DFT results

Formula	Symmetry	Method	Maximum local moment m_max [Bohr magnetons]	Magnetization [T]	Energetic preference for ferromagnetism over the lowest-lying alternative ordering [meV per magnetic atom]
TcCCl7	P21/c, No. 14	r²SCAN+rVV10	1.85	0.00	-2